First-principles data

Formula, Space group, Case, Method, Result
K₂CuGaBr₆, "Fm-3m, no. 225", pressurized to 3 GPa, PET-OMat-S (machine-learned potential), atomic volume 26.7 Å³/atom
FePtSb, "P-62m, no. 189", pressurized to 6 GPa, GGA-PBE, net magnetic moment μ 0.79 μB per atom